Calculated properties

revPBE gives C_N in w-BN (1 of 24 replaced) (remark: doubtful: it includes the strain energy of another functional's geometry) a substitution energy of 4.5 eV.